Calculated properties

1. Sc2NbAlB8 [P6/mmm]: r²SCAN mean interband ε″ (800–2500 nm) 22
2. Sc4RuTe [P21/m]: r²SCAN mean interband ε″ (800–2500 nm) 32